BaNiSi (P4/nmm, No. 129)
functional: r²SCAN-L
remark: doubtful: it includes the strain energy of another functional's geometry
formation enthalpy: -0.50 eV atom⁻¹

Co2GaGe (Fm-3m)
functional: r²SCAN-L
remark: doubtful: it includes the strain energy of another functional's geometry
formation enthalpy: -0.09 eV atom⁻¹